formula, symmetry, theory, result
AlSi₃Y₂, "Imm2, #44", PBEsol, magnetization M 0.0 μB per atom
AuBr₄NbO₂, "I4/m, #87", r2SCAN+rVV10, volume per atom 24 Å³/atom